Simulation summary

trigonal TiMoS$_3$Te in P3m1, No. 156; LDA; DOS near E$_F$ (about ±0.4 eV) 0.411 states/eV per atom
trigonal WMo$_2$S$_5$Te in P3m1, No. 156, Sb dopant on a Te site (Sb$_{Te}$), 1/7 substitution; r²SCAN (remark: doubtful: it includes the strain energy of another functional's geometry); ΔE$_{sub}$ 0.92 eV
monoclinic SnC$_4$Si$_7$ in Cm, No. 8; PBEsol; average distance between C and its 4 nearest neighbours 1.961 Å
monoclinic Fe$_2$Pt$_2$PdNi$_2$ in C2/m, No. 12, (1 0 0) face, film 8.1 angstroms in thickness; rMS-RPBEl; DOS near E$_F$ (about ±0.2 eV) 0.763 states/eV per atom; electron spin polarization in an energy window around E$_F$ -56.51 %; max. atomic spin moment m$_s$ 3.208 μ_B
rhombohedral SrAu$_6$Ge in R-3m, No. 166; HSE06 (remark: doubtful: it includes the strain energy of another functional's geometry); ΔH$_f$ -0.23 eV/atom
B2 MnRh, Ni dopant on a Rh site (Ni$_{Rh}$), 1/16 substitution; SOGGA; DOS near E$_F$ (about ±0.4 eV) 0.768 states/eV per atom; electron spin polarization in an energy window around E$_F$ 63.91 %; cell spin magnetic moment 65.56 μ_B; max. atomic spin moment m$_s$ 3.428 μ_B
monoclinic Cs$_2$PbZn$_2$S$_4$ in C2/m, No. 12; SG4 (remark: doubtful: it includes the strain energy of another functional's geometry); ΔH$_f$ -0.84 eV/atom
rhombohedral SrCaPtAl in R3m, No. 160, (11-20) face, film 12.9 angstroms in thickness; r2SCAN+SOC; surface energy σ 0.77 J m⁻²